DFT results

With ωB97M-V//ωB97X-D3(BJ), we obtain for the gas-phase dissociation SeH(OtBu)⁺ → Se(OtBu)⁺ + H (remark: not checked against measurements; the ion is at best metastable) an energy change on dissociation at 0 K of 2.86 eV.

With a mean-field microkinetic model on r2SCAN+rVV10//rev-vdW-DF2 (worse than guessing on published processes), we obtain for thermal ALD of Mo on Mo(110) from Mo(N(CH3)2)4, then HCOOH (doses: 10 Pa for 2 s then 100 Pa for 10 s, with 5 s purges) (remark: this model missed its lab check; the model has no sink for the precursor's carbon, so any that stays limits growth; saturation is unsure, as dense layers rebuild the surface; no growth of Mo, with solid MoO2 favoured; that may be false, as this functional puts deposition too far uphill; not yet steady; a gap in growth may be false, as a full layer can jam in the model) a net areal density of Mo atoms added per cycle at 200 °C of 0.00 atoms/nm².

Calculations on the reaction GeH3* + H* → GeH2* + H2(g) (elimination from an adsorbed fragment; the group's H leaves with the other site's H) at the two atoms of one dimer (Ge-GeH3 and Ge-H) on Si(001)-(2×1):H surface, apart from the reacting sites (2.36 nm² cell) with r2SCAN+rVV10 (remark: the path's product lies well above the lowest) yield a change in zero-point energy on reaction to the separated products of -0.18 eV.

With optB88-vdW//rev-vdW-DF2, we obtain for the reaction Ni(acac)* → Ni* + acac* on Al/Ni-terminated NiAl(110) (acac: acetylacetonate) (remark: this method puts whole depositions too far uphill) a ΔEr (each adsorbed species calculated separately) of 0.20 eV.

With PBEsol on HSE06 geometries, we obtain for B on C's site in 3C-SiC (space group F-43m) (3C polytype, charge 0, spin 1/2, about C1 symmetry, nucleus: C with 4 Si at 1.88 to 1.91 Å, 3.04 Å from the atom with the most spin) an isotropic ¹³C hyperfine coupling constant of 7.15 MHz, an anisotropic ¹³C HFC A_aniso (A∥ = A_iso + 2A_aniso) of 5.47 MHz and a Voronoi spin population of the atom of 0.051 electrons.

Calculations on the reaction AlH3Cl* + WOCl3* → WHOCl3* + AlH2Cl* on W(110) with RPBE//rev-vdW-DF2 (remark: this method puts whole depositions too far uphill) yield a ΔEr (each adsorbed species calculated separately) of 0.66 eV.

Calculations on bis(ethylcyclopentadienyl)ruthenium adsorbed on a full inhibitor layer of (dimethylamino)dimethyl(3,3,3-trifluoropropyl)silane (bound by SiMe2(C2H4CF3)(NMe2) + H* → SiC5H10F3* + C2H7N; 0.7 per nm²) on amorphous SiO2 with a methylated surface, used as a model of SiOCH, having 2.8 Si-CH3 and 1.4 OH per square nanometer (1.45 nm² cell) with transition-state theory on r2SCAN+rVV10 (remark: not checked against measurements; one patch of a glass that a learned potential made; the slab may have a lower form; with estimated vibrations) yield an Arrhenius activation energy of molecular desorption at 250 °C of 0.60 eV, a base-10 logarithm of the Arrhenius A factor for non-dissociative desorption in s⁻¹ at 250 °C of 18.2, a lg(k_des/s⁻¹), molecular desorption, T = 150 °C of 11.1 and a lg(k_des/s⁻¹), molecular desorption, T = 250 °C of 12.5.

Calculations on Ni at an interstitial site (Ni_i) in TiSi2 (titanium disilicide) (space group Fddd) with r2SCAN (remark: not checked against measurements) yield an impurity formation energy of Ni with μ_Ni = E_bulk(Ni) of 0.42 eV.